According to r²SCAN+rVV10, the reaction SnCl2(g) + H* → SnHCl2* (insertion in a surface bond) at a surface Ge atom on H-passivated Ge(110) (1.36 nm² surface cell) has a TS distance between the Sn and Ge atoms that become bonded of 2.76 Å, a TS distance between the Sn and H atoms that become bonded of 1.87 Å, a TS bond length of the Ge–H bond that is cleaved of 2.28 Å and a lower bound on the imaginary mode frequency at the first-order saddle point of 256 cm^-1.